Compound	Space group	Functional	Result
ordered Zr₂.₅Ti₀.₅Pd₂	P4/mmm	r2SCAN	Zr 4d contribution to N(EF) in states per eV per Zr atom 1.07; Ti 3d contribution to N(EF) in states per eV per Ti atom 1.04; Pd 4d contribution to N(EF) in states per eV per Pd atom 0.22
Cl1 Cu1 O2 Sr2	R-3m	HSE06	theoretical band gap Eg 4.19 eV
Cu1 La2 N1	Cmcm	r2SCAN	La 5d contribution to N(EF) in states per eV per La atom 0.64; La 4f contribution to N(EF) in states per eV per La atom 0.077; Cu 3d contribution to N(EF) in states per eV per Cu atom 0.051; N 2p contribution to N(EF) in states per eV per N atom 0.072
AcRhH6	R-3m	r2SCAN shifted to the HSE06 gap	long-wavelength refractive index 2.39; ε∞ 5.72; index of refraction at 589 nm 2.52; long-wavelength refractive-index anisotropy 0.005; Δn at 589 nm 0.006; Abbe value 13